r2SCAN meta-GGA predicts that TaN [No. 187] (WC-type structure, in tension along [10-10], other stresses relaxed) has a true tensile stress (at 15% tensile strain) of 62.7 GPa, a true tensile stress (at 17.5% tensile strain) of 66.3 GPa, a true tensile stress (at 20% tensile strain) of 66.9 GPa and a true tensile stress (at 22.5% tensile strain) of 65.5 GPa. r2SCAN meta-GGA predicts that NiAl [No. 221] (in tension along [211], other stresses relaxed) has a true tensile stress (at 21.9% tensile strain) of 16.8 GPa, a true tensile stress (at 22.5% tensile strain) of 16.7 GPa, a true tensile stress (at 23.8% tensile strain) of 16.2 GPa and a true tensile stress (at 25% tensile strain) of 15.3 GPa. RPBE gives GaP [F-43m] (in tension along [100], other stresses relaxed) a true tensile stress (at 30% tensile strain) of 22.1 GPa, a true tensile stress (at 32.5% tensile strain) of 22.3 GPa, a true tensile stress (at 35% tensile strain) of 22.2 GPa and a true tensile stress (at 37.5% tensile strain) of 21.5 GPa. RPBE gives GaAs [F-43m] (in tension along [111], other stresses relaxed) a true tensile stress (at 14% tensile strain) of 9.56 GPa, a true tensile stress (at 15% tensile strain) of 9.55 GPa, a true tensile stress (at 16.2% tensile strain) of 9.24 GPa and a true tensile stress (at 17.5% tensile strain) of 8.78 GPa. RPBE predicts that SiO₂ [No. 152] (α-quartz structure, in tension along [2-1-13], other stresses relaxed) (remark: the indices depend on the axes' setting, which may be turned 180° about c from the usual one) has a true tensile stress (at 17.5% tensile strain) of 28.9 GPa, a true tensile stress (at 20% tensile strain) of 33.1 GPa, a true tensile stress (at 22.5% tensile strain) of 37.0 GPa, a true tensile stress (at 25% tensile strain) of 40.4 GPa and a true tensile stress (at 27.5% tensile strain) of 42.7 GPa. r2SCAN meta-GGA predicts that HfO₂ [No. 14] (baddeleyite structure, axes a < b < c, β = 100°, in tension along [001], other stresses relaxed) has a true tensile stress (at 7.8% tensile strain) of 16.5 GPa. r2SCAN meta-GGA predicts that W [No. 229] (in tension along [100], other stresses relaxed) has a true tensile stress (at 1% tensile strain) of 4.49 GPa, a true tensile stress (at 2.5% tensile strain) of 10.6 GPa, a true tensile stress (at 5% tensile strain) of 19.0 GPa, a true tensile stress (at 7.5% tensile strain) of 25.6 GPa, a true tensile stress (at 10% tensile strain) of 29.9 GPa and a true tensile stress (at 12.5% tensile strain) of 31.3 GPa. r2SCAN meta-GGA gives an ordered alloy formed by replacing 1 out of every 16 Si atoms with Zn in Si [No. 227] (neutral Si15Zn cell of symmetry F-43m, in tension along [111], other stresses relaxed) a true tensile stress (at 15% tensile strain) of 18.2 GPa, a true tensile stress (at 17.5% tensile strain) of 19.6 GPa, a true tensile stress (at 20% tensile strain) of 19.7 GPa and a true tensile stress (at 22.5% tensile strain) of 19.1 GPa. DFT (PBEsol) predicts that TiN [Fm-3m] (under a constant hydrostatic pressure of 8 GPa, in tension along [100], other stresses relaxed, stress and strain counted from the hydrostatic state) (remark: past the first instability in r2SCAN) has a true tensile stress (at 10% tensile strain) of 38.8 GPa, a true tensile stress (at 12.5% tensile strain) of 41.4 GPa, a true tensile stress (at 15% tensile strain) of 42.1 GPa, a true tensile stress (at 17.5% tensile strain) of 41.6 GPa and a true tensile stress (at 20% tensile strain) of 40.4 GPa. RPBE predicts that RuSi [Pm-3m] (in tension along [111], other stresses relaxed) (remark: past the first instability in r2SCAN) has a true tensile stress (at 40% tensile strain) of 18.3 GPa, a true tensile stress (at 42.5% tensile strain) of 18.1 GPa and a true tensile stress (at 45% tensile strain) of 17.7 GPa. RPBE gives C [No. 227] (in uniaxial strain normal to (110), lateral lattice held) (remark: past the first instability in r2SCAN) a true tensile stress (at 21% tensile strain) of 108.1 GPa, a true tensile stress (at 24% tensile strain) of 108.9 GPa, a true tensile stress (at 27% tensile strain) of 107.1 GPa and a true tensile stress (at 30% tensile strain) of 102.5 GPa. r2SCAN meta-GGA predicts that Ir [No. 225] (in uniaxial strain normal to (100), lateral lattice held) (remark: past the first instability in r2SCAN) has a true tensile stress (at 30% tensile strain) of 56.9 GPa. DFT (PBEsol) predicts that GaN [P63mc] (wurtzite structure, under a constant hydrostatic tension of 2 GPa, in tension along [0001], other stresses relaxed, stress and strain counted from the hydrostatic state) has a true tensile stress (at 13.4% tensile strain) of 31.1 GPa, a true tensile stress (at 15% tensile strain) of 30.5 GPa and a true tensile stress (at 17.5% tensile strain) of 24.2 GPa. RPBE gives Rh [Fm-3m] (in uniaxial strain normal to (100), lateral lattice held) (remark: past the first instability in r2SCAN) a true tensile stress (at 30% tensile strain) of 35.4 GPa and a true tensile stress (at 33% tensile strain) of 34.7 GPa. RPBE predicts that Ge [No. 227] (under a constant hydrostatic tension of 2 GPa, in tension along [100], other stresses relaxed, stress and strain counted from the hydrostatic state) has a true tensile stress (at 15% tensile strain) of 9.22 GPa, a true tensile stress (at 17.5% tensile strain) of 10.1 GPa, a true tensile stress (at 20% tensile strain) of 10.9 GPa, a true tensile stress (at 22.5% tensile strain) of 11.4 GPa, a true tensile stress (at 25% tensile strain) of 11.7 GPa and a true tensile stress (at 27.5% tensile strain) of 11.8 GPa. RPBE predicts that In [No. 139] (body-centred tetragonal structure, in tension along [100], other stresses relaxed) (remark: in r2SCAN the structure is unstable, or nearly so, even before it's strained; so low a stress is rough, and there may be a later peak) has a true tensile stress (at 10% tensile strain) of 0.65 GPa, a true tensile stress (at 10.3% tensile strain) of 0.65 GPa, a true tensile stress (at 10.6% tensile strain) of 0.64 GPa, a true tensile stress (at 10.9% tensile strain) of 0.62 GPa and a true tensile stress (at 11.2% tensile strain) of 0.64 GPa.